Q: What does PBEsol+SOC give for HfSe2 (P42/nmc)?
A: The computed energy gap is 0.0 eV.
In the lab, HfSe2 (CdI2 type, P-3m1) shows a band gap of 1.13 eV (indirect, optical absorption).

Q: What does HSE06 give for Ru6Co4CuNi (P3m1)?
A: The computed energy gap is 0.0 eV.